Computed values

r2SCAN+rVV10 gives Hf2S2SeTe [Pm] (ordering with Pm symmetry, 40% of pairs unlike) (remark: doubtful: a label or description may not fit the structure that was computed) an energy relative to the Pm order with 60% unlike pairs of -7.658 meV/atom.